First-principles data

## Mo + Pt system (two neutral atoms in free space), putative electronic ground state
scalar-relativistic r2SCAN results
energy of the second-lowest electron configuration found relative to the lowest at r = 0.4 Å: 0.01 eV
energy of the second-lowest electron configuration found relative to the lowest at r = 0.45 Å: 0.30 eV
energy of the second-lowest electron configuration found relative to the lowest at r = 0.5 Å: 0.57 eV
energy of the second-lowest electron configuration found relative to the lowest at r = 0.6 Å: 0.18 eV
energy of the second-lowest electron configuration found relative to the lowest at r = 0.7 Å: 0.07 eV
energy of the second-lowest electron configuration found relative to the lowest at r = 0.8 Å: 0.19 eV

## copper (Cu) (space group Fm$\bar{3}$m), substitutional Si-S pair (both on Cu sites), 108-site supercell, 3.09 Å apart, on lattice sites 2.53 Å apart, sharing no host neighbours
DFT-r2SCAN results
shortest sulfur-copper distance: 2.27 angstrom
S off-site displacement: 0.39 angstrom

## rhombohedral molybdenum(IV) sulfide, Ge$_\text{Mo}$ defect
DD-RSH-CAM results
highest stable charge state: 0.00 e
minimum stable charge q$_{min}$: -2 e

## bare W(110) slab, surface W atom (bonded to 10 W, and to N of the adsorbate; level with the adsorbate-free surface's top heavy atom) beside reacted NF3 (split into N (on W) and 3 × F (on W)), adsorbate coverage of 0.88 per nm²
r2SCAN+rVV10 results
remark: other products may be lower
min. W-W bond distance: 2.63 angstrom
largest bonded W–W distance: 3.23 angstrom
surface–adsorbate W–N bond length: 1.96 angstrom

## bare β-Si3N4(0001), C atom (bonded to 2 C and O, and to N of the surface) of intact adsorbed acetylacetone (enol), coverage 0.67 per nm²
r2SCAN+rVV10 results
remark: the surface is metastable, as it has a lower form; at best metastable, as a reacted form is lower
min. C-C bond distance: 1.52 angstrom
largest bonded C–C distance: 1.56 angstrom
bond length d(C-O): 1.52 angstrom
r(C_ads–N_surf): 1.44 angstrom
vertical offset Δz from the highest non-H atom of the pre-adsorption surface: 1.0 angstrom

## thermal ALD of Ru on Ru(0001) from Ru(C6H6)(chd), then O2, doses: 10 Pa for 2 s then 100 Pa for 10 s, with 5 s purges, chd: 1,3-cyclohexadiene
a mean-field microkinetic model on r2SCAN+rVV10//rev-vdW-DF2 (worse than guessing on published processes) results
remark: this model missed its lab check; depends on steps whose barriers are unknown; the model has no sink for the precursor's carbon, so any that stays limits growth; self-limited growth
net growth per cycle of ruthenium at a deposition temperature of 400 °C: 2.9 atoms/nm²

## amorphous Al$_{2}$O$_{3}$ surface with an OH density of 7.2 nm⁻², reaction BuCCH → C6H9* + H* (by C-H scission; BuCCH = 1-hexyne), lateral cell area: 1.11 nm²
r2SCAN+rVV10 results
remark: one patch of a glass that a learned potential made; the slab has a lower form
q$_{Bader}$ of the reacting Al atom at the transition state: 2.59 e
q$_{Bader}$ of the reacting O atom at the transition state: -1.58 e
q$_{Bader}$ of the reacting C atom at the transition state: -0.22 e
q$_{Bader}$ of the reacting H atom at the transition state: 0.51 e

## C (space group Fd-3m), Mn on C's site, charge -1, no free-carrier scattering, 1e20 defects/cm³
r2SCAN + T-matrix and Boltzmann transport results
remark: this method missed its lab check on dopants that give free carriers
average phonon-defect scattering rate at 4 THz due to force-constant changes only: 0.19 ns⁻¹
average phonon-defect scattering rate at 6 THz due to force-constant changes only: 0.97 ns⁻¹
average phonon-defect scattering rate at 8 THz due to force-constant changes only: 3.2 ns⁻¹
average phonon-defect scattering rate at 12 THz due to force-constant changes only: 23 ns⁻¹
average phonon-defect scattering rate at 16 THz due to force-constant changes only: 200 ns⁻¹
average phonon-defect scattering rate at 24 THz due to force-constant changes only: 95 ns⁻¹

## Ta single atom + V_S(top) in free-standing 1T-HfS$_{2}$ monolayer
rev-vdW-DF2 on r2SCAN+rVV10 geometries results
remark: the same calculation in r2SCAN+rVV10 missed its lab check
binding strength at the deepest site, measured from the isolated atom (positive if bound): 5.95 eV
penetration transition-state energy vs. free atom: -3.51 eV
ΔE at the most stable site, relative to an adatom on the defect-free sheet: -0.44 eV
ΔE$_{TS}$ for passing through the sheet (ref. adatom on pristine sheet): 2.00 eV

## SiCl2N(C(CH3)(NCH(CH3)2))(CH(CH3)2) adsorbed on Ni-terminated δ-Ni2Si(100) (axes b < a < c)
RPBE//rev-vdW-DF2 results
remark: the same calculation in rev-vdW-DF2 missed its lab check
formation energy with gas-phase CH$_{4}$, NH$_{3}$, SiH$_{4}$, HCl and H$_{2}$ molecules as reference: 6.61 eV

## SiF3 adsorbed on Rh(211)
RPBE//rev-vdW-DF2 results
remark: the same calculation in rev-vdW-DF2 missed its lab check
formation energy E$_{f}$ with respect to gaseous HF, SiH$_{4}$ and H$_{2}$: -4.08 eV

## gaseous WF3Cl3⁻, doublet, anion of: trichlorotrifluorotungsten
ωB97X-D3(BJ) results
Hirshfeld charge on W: 0.57 e
minimum Hirshfeld atomic charge q(F): -0.27 e
highest Hirshfeld charge on any F atom: -0.21 e
q$_{Hirshfeld}$ per Cl atom: -0.29 e
Hirshfeld spin on W: 0.77
minimum Hirshfeld atomic spin population ρ$_{s}$(F): 0.00